Calculations on Bi2Pt2O7 in Fd-3m with DFT (r2SCAN) yield an electrons per atom (filled shells, O 2p) of 4.9 and a band centre from the valence band top (filled shells, O 2p) of -4.38 eV.
Calculations on In2NbCl4F2 in C2/m, no. 12 with r2SCAN+rVV10 yield an electrons per atom (filled shells, Cl 3p) of 5.4, a band centre from the valence band top (filled shells, Cl 3p) of -4.03 eV, an electrons per atom (filled shells, F 2p) of 5.5 and a band centre from the valence band top (filled shells, F 2p) of -6.20 eV.